- Ca₅Bi₃ in P6₃/mcm: r2SCAN+rVV10 total spin magnetic moment with spin-orbit coupling 0.87 μB per formula unit
- Ho2Cu2O5 in Pna21: hybrid DFT (HSE06) (remark: 4f levels left out) calculated E_gap 3.62 eV
- RbAuPuTe3 in Cmcm: r2SCAN+rVV10 5d-projected local density of states at the Fermi level per eV per gold atom 0.037, 6d-projected local density of states at the Fermi level per eV per plutonium atom 0.023, 5f-projected local density of states at the Fermi level per eV per plutonium atom 1.37, 5s-projected local density of states at the Fermi level per eV per tellurium atom 0.001, 5p-projected local density of states at the Fermi level per eV per tellurium atom 0.064
- ZnGa2Te2S2 in P1: r2SCAN+rVV10 minimum Ga–S interatomic distance 2.30 angstrom, minimum Zn–S interatomic distance 2.34 angstrom, minimum Ga–Te interatomic distance 2.60 angstrom
- Fe4Rh4Ir5 in I4/m: DFT (r2SCAN) cell volume per atom 13.5 Å³/atom
- SrCdOS in P63mc: DFT (r2SCAN) CBM effective mass 0.28 m_e
- K₃Tl₂NpS₆ in C2/m: r2SCAN+rVV10 minimum Np–S interatomic distance 2.71 angstrom, minimum Tl–S interatomic distance 2.83 angstrom, minimum K–S interatomic distance 3.14 angstrom
- Y₆InGe₂Se₃ in C2/m: r2SCAN+rVV10 enthalpy of formation -1.49 eV/atom
- Ti2Pd3Cu4 in C2/m: DFT (r2SCAN) 3d-projected local density of states at the Fermi level per eV per titanium atom 0.82, 4d-projected local density of states at the Fermi level per eV per palladium atom 0.16, 3d-projected local density of states at the Fermi level per eV per copper atom 0.064
- Fr₂KTaTe₄ in I-42m: r2SCAN+rVV10 electron DOS effective mass 0.92 m_e, Nc at 300 K 2.2e+19 cm⁻³, gap to the next-higher conduction band 0.03 eV, hole effective mass mh* 1.2 m_e, density-of-states mass md* for holes 2.0 m_e, valence band effective density of states Nv at 300 K 6.8e+19 cm⁻³
- BaIrPdIn₂ in P4/nmm: DFT (r2SCAN) zz component of the Ba electric-field-gradient tensor in its principal axis system 0.91 ×10²¹ V/m², ηQ(Ba) 0.00, Ba NQCC (absolute value) 5.19 MHz, highest Ba NQR frequency 2.60 MHz, zz component of the Pd electric-field-gradient tensor in its principal axis system 7.86 ×10²¹ V/m², ηQ(Pd) 0.00
- WPd₂Ag in P4/mmm: DFT (r2SCAN) rigidity modulus 72.0 GPa, Young's modulus 191 GPa, Poisson's ratio σ 0.33, volumetric mass density 13.5 g/cm3, incompressibility K 182 GPa, universal anisotropy factor AU 0.92
- NaMnBr3 in R-3: r2SCAN+U+rVV10 minimum Mn–Br interatomic distance 2.68 angstrom, minimum Na–Br interatomic distance 2.86 angstrom
- Zr2Ni3P3 in Pnma: DFT (r2SCAN) calculated E_gap 0.00 eV
- AgGaAt₄ in I-4: hybrid DFT (HSE06) calculated direct band gap 2.27 eV, calculated band gap with SOC 1.32 eV, calculated Eg^dir (with SOC) 1.32 eV
- TlHgAuS₂ in P2/c: hybrid DFT (HSE06) calculated E_gap 0.97 eV